First-principles data

an antiparallel bilayer of HfS2 on GaS in AbbA BaC stacking, sites lettered from the bottom, anions in capitals, strained to a common lattice by HSE06-D3(BJ) on r2SCAN+rVV10 geometries (remark: not checked against measurements) → electrostatic potential jump from the vacuum below to the vacuum above 10.2 mV
the gas-phase dissociative ionization e⁻ + SnMe2(CF3) → SnMe(CF3)⁺ + CH3 + 2 e⁻ by B2GP-PLYP-D3(BJ)//ωB97X-D3(BJ) (remark: not checked against measurements) → reaction threshold energy from thermochemistry at 0 K 10.09 eV
Si(111), with one H on each top Si atom, etch step (*Si)3SiH + F2(g) → (*Si)3SiF + HF(g) (F2 replacing H), 1.15 nm² cell by RPBE//r2SCAN+rVV10 (remark: not checked against measurements) → overall reaction energy, separated reactants to separated products -6.25 eV, energy change from the separated reactants to the products as adsorbed, desorption not included -6.21 eV, desorption energy of the gaseous reaction product -0.03 eV
Al(Me-amd)(C₂H₅) adsorbed on Al/Sc-terminated Al₃Sc(111), Me-amd: N,N'-dimethylacetamidinate by rev-vdW-DF2 → adsorbate net charge from Bader charge analysis -0.09 e, adsorption-induced work function shift Δφ for a surface area of 1.16 nm² per adsorbate -0.95 eV, highest harmonic vibrational frequency of the adsorbate 3036 cm⁻¹
SiO₂ on biaxially strained Si₀.₇₅Ge₀.₂₅(001) (in-plane lattice constant of Si), Si dangling bond (backed by two Si and one Ge, a centre of the Pb family) near the interface, 0.9 Å into the Si0.75Ge0.25 from interface 1, total charge 0, reaction: Si-H + HCl → Si-Cl + H2 by DFT-r2SCAN (remark: one path at one site in one model; only H's modes are counted; not checked against measurements) → zero-point energy of the transition state minus that of the reactant state, with hydrogen -0.064 eV, ZPE(TS) − ZPE(initial state), D isotope -0.045 eV, zero-point energy correction to the reverse barrier for hydrogen -0.021 eV, ΔE_ZPE,rev (D) -0.015 eV, zero-point vibrational energy (ZPVE) correction to the energy of reaction, with H -0.043 eV, ZPE correction to ΔE_rxn with D in place of H -0.031 eV
Pt (Fm-3m), interstitial N at the intrinsic stacking fault on (111) by DFT-r2SCAN → QTAIM charge of N at the energetically most favorable site in the fault -0.73 e, nearest-neighbor distance of N at the most stable fault site 1.927 Å, QTAIM charge of N at a site remote from the fault -0.73 e, nearest-neighbor distance of N far from the fault 1.923 Å, relaxation volume at a bulk-like site far from the fault plane 10.9 Å3
indium zinc oxide (amorphous, 1 In per 3 Zn), O atom (of a hydroxyl; neighbours Zn at 2.00 Å (which has 4 O), Zn at 2.17 Å (4 O), In at 2.33 Å (4 O); H at 0.977 Å; 0.98 Å from the defect) at interstitial H (charge -1; as a hydroxyl; nearest metals Zn at 2.4 Å, Zn at 2.5 Å, Zn at 2.6 Å, Zn at 2.6 Å and Zn at 2.7 Å) by r2SCAN ΔSCF (remark: a learned potential made the glass; it may ionize in a larger cell; metals trap two of the electrons, and in HSE06 such forms are almost never as stable as charge +1; without the cell's charged background, about 0.2 eV higher per unit of positive charge) → O 1s BE shift vs. mean O BE of the defect-free film 0.85 eV
a-InGaZnO (In:Ga:Zn = 2:1:3), O atom (neighbours Zn at 1.92 Å (which has 4 O), Zn at 1.93 Å (4 O), Zn at 1.94 Å (3 O), Zn at 2.11 Å (5 O); 5.51 Å from the defect) at an O vacancy (charge +1; the missing O was bonded to 3 In and 1 Zn; nearest metals In at 2.3 Å, In at 2.4 Å, Zn at 2.5 Å, In at 2.8 Å and Ga at 3.0 Å) by LAK on r2SCAN geometries (remark: a learned potential made the glass; this form is never the stable one in HSE06) → s-orbital spin population in the atom's PAW sphere 0.004 electrons, p-projected spin density integrated over the atomic PAW sphere 0.054 electrons
a-InGaZnO (In:Ga:Zn = 1:1:2), O atom (bonded to 4 Zn at 1.91 to 2.11 Å), sample 1, generated by quenching, no defect introduced by LAK on r2SCAN geometries (remark: such values missed their lab check; a learned potential made the glass) → oxygen-17 quadrupolar coupling C_Q 2.14 MHz
interstitial H near the a-HfO₂/a-InGaZn₄O₇ interface, depth 0.7 Å in a-HfO₂ from interface 2, 1 O bonds at charge +1, 1 In + 1 Zn bonds at charge -1, Fermi level at the a-InGaZn₄O₇ valence-band maximum, referenced to H₂ molecules by DFT-HSE06 (remark: one site in one model; its depth differs with its charge; not checked against measurements) → formation energy (q = -1) 3.45 eV
HfZrO4 (Pc), vacancy of O next to a vacancy of Zr, an ordered alloy, in its lowest form at each charge by DFT-r2SCAN (remark: not checked against measurements) → defect relaxation volume in charge state -4 at E_F = E_VBM 8.4 Å3, charge-state -4 relaxation volume, Fermi level pinned to the conduction band edge 0.0 Å3, rate of change of the formation energy with equibiaxial tensile strain in (001), charge -4, Fermi level at the top of the valence band -66 meV/%, formation energy change per unit tensile strain under [100] uniaxial stress, q = -4, E_F at the valence band maximum 65 meV/%
Ge(100)-(2×1), with one OH and one H on each dimer, and every OH on the same side of the row, band of the bend of OH bonded to Ge (the higher in wavenumber of 2 such; one mode per cell) at the reacting site after the step O-H* + HfCl4 → O-HfCl3* + HCl, 1.3 nm² cell by DFT-PBEsol (remark: the product may have lower forms) → harmonic frequency ω 1037 cm⁻¹
single gas-phase pair of neutral He and Rb atoms, lowest electronic state found, positive when Rb carries the partial positive charge by scalar-relativistic r2SCAN → electric dipole moment at an internuclear distance of 0.3 Å 0.84 D, electric dipole moment at an internuclear distance of 0.35 Å 0.83 D, electric dipole moment at an internuclear distance of 0.4 Å 0.59 D, electric dipole moment at an internuclear distance of 0.45 Å 0.36 D, electric dipole moment at an internuclear distance of 0.5 Å 0.35 D, electric dipole moment at an internuclear distance of 0.6 Å 0.92 D
(101)-oriented α-cristobalite SiO₂ with a single-silanol surface concentration of 4.9 × 10¹⁴ cm⁻², Al atom (in C3H8AlO2; bonded to 2 O, and to 2 O of the surface) of the adsorbed product of the step O-AlMe(OiPr)* + H2O → O-Al(OH)(OiPr)* + CH4 (earlier: AlMe2(OiPr) monomer binds at O-H and loses Me as CH4), at a coverage of 0.61/nm² by PBEsol ΔSCF on r2SCAN+rVV10 geometries (remark: its lab check passed, but had no case like this; its calibration, in a metal, may not carry over; the product may have lower forms) → BE(Al 2p3/2) relative to E_vac of the surface prior to adsorption (single-line experimental calibration) 79.73 eV
gallium zinc oxide (amorphous, 2 Ga per 1 Zn), O atom (bonded to 3 Ga at 1.88 to 1.92 Å), sample 2, generated by quenching, no defect introduced by LAK on r2SCAN geometries (remark: such values missed their lab check; a learned potential made the glass) → oxygen-17 quadrupolar coupling C_Q 5.80 MHz
atomic O adsorbed on Mo(110) precovered with 9.1 O per nm², 1.75 nm² cell by rev-vdW-DF2 (remark: this method missed its lab check on clean surfaces) → E_form using H₂O gas and H₂ gas as references -1.32 eV
zinc blende AlN with B on 12.5% of the cation sites and Y on 12.5% of the cation sites, stress-free, one quasi-random Al36B6Y6N48 cell by r2SCAN+rVV10 (remark: not checked against measurements) → unit-cell dimension a 4.408 Å
bare a-InGaZnO₄, surface Zn atom (bonded to 3 O, and to N of the adsorbate; 1.7 Å below the adsorbate-free surface's top heavy atom) beside intact adsorbed aniline, at a coverage of 0.86/nm² by r2SCAN ΔSCF on r2SCAN+rVV10 geometries (remark: its lab check passed, but had no case like this; one small patch, and a learned potential made the glass) → Zn 2p3/2 BE shift from the substrate signal 0.28 eV, initial-state contribution to the Zn 2p3/2 core-level shift relative to the substrate peak 0.24 eV, Zn 2p3/2 final-state shift vs. the substrate line 0.04 eV
initially bare Al(111), after adsorbing 4.8 F per nm², 0.83 nm² cell by r2SCAN+rVV10 (remark: a rebuilt layer, which a real surface needn't reach) → mean Bader charge before modification of surface Al bonded to 1 F of the added atoms 0.01 e, avg. Bader partial charge, surface Al carrying 1 added F, after modification 0.44 e, pre-modification average Al–Al back-bond distance (bonds that remain unbroken) at surface Al sites that bind 1 added F 2.834 Å, avg. Al-Al back bond length, modified surface, intact bonds, surface Al with 1 added F 2.883 Å
Ir(CH₂CHCHCH₂)* + O* → Ir* + CH₂CHCHCH₂O* on Ir(211) by optB88-vdW//rev-vdW-DF2 (remark: the same calculation in rev-vdW-DF2 missed its lab check; the saddle is only one stage's, and another may be higher; a much lower path may exist; DFT didn't follow the whole path) → reaction barrier referenced to the separately adsorbed reactants 2.82 eV
wet chemical oxidation of the In-P bond in InP (cluster model InCl₂(H₂O)-PH₂) by aqueous Br₂, reactants plus 3 explicit H2O, etchant conc. 1 M, multistep oxidative route by ωB97M-V/SMD//B3LYP-D4 (remark: this method missed its lab check; rough, as its top isn't a saddle; the metal has fewer neighbors than in many solids, so may react far more easily than its film; the metal may hold too few waters; ωB97M-V's barriers on metals are below measured ones) → gas-phase electronic contribution to the activation free energy at 25 °C -81.2 kJ mol⁻¹, solvation part of ΔG_act (continuum model, T = 25 °C) 37.4 kJ mol⁻¹, zero-point component ΔE_ZPE of the Gibbs activation energy at 25 °C 7.2 kJ mol⁻¹, finite-temperature enthalpy correction to the Gibbs free energy barrier (without ZPVE) at 25 °C -1.6 kJ mol⁻¹, ΔG‡ − ΔH‡ at 25 °C (entropic term, −TΔS‡) 61.7 kJ mol⁻¹
Be-Hf codoped zincblende AlN with 16.7% and 16.7% of the cations replaced, respectively, σ = 0, single SQS configuration, Al₃₂Be₈Hf₈N₄₈ by DFT-r2SCAN (remark: not checked against measurements; sensitive to the k-mesh or electronic state) → total energy difference with respect to the wurtzite phase 59.2 meV per formula unit
fluorinated In₂O₃(111) surface of the bixbyite phase at a F coverage of 3.4 nm⁻², reaction InBr2* + F* → In vacancy + InFBr2(g) at a top In atom (originally bonded to 3 O and 3 F), 1.78 nm² slab cell by RPBE//r2SCAN+rVV10 (remark: not checked against measurements; a state may be metastable) → ΔE_des of the etch product 2.79 eV
elemental silver (Ag) (Fm-3m, no. 225), Rh_Ag at the (111) CTB by DFT-r2SCAN → Bader charge on Rh at the site closest to the fault plane -0.24 e, shortest interatomic distance from Rh at the site adjacent to the fault plane (closest site) 2.87 Å, QTAIM charge of Rh at a site remote from the fault -0.24 e, nearest-neighbor distance of Rh far from the fault 2.866 Å, relaxation volume at a bulk-like site far from the fault plane -4.7 Å3